Simulation summary

Formula	Case	Functional	Remark	Equilibrium defect charge state across the full band gap of Si0.75Ge0.25 [e]
vacant O site near the interface of SiO2 on the (001) surface of Si0.75Ge0.25 strained to Si	2.7 Å deep in the a-SiO2 layer measured from interface 1, bonded to 2 Si	DFT-HSE06	one site in one model; shallow levels aren't counted	0.00
P on Si's site near the interface of HfO2/SiO2 on Si0.75Ge0.25(001) strained to Si	3.1 Å into the Si0.75Ge0.25 from interface 1, the upper (001) face of Si0.75Ge0.25 against SiO2	TASK	one site in one model; shallow levels aren't counted	1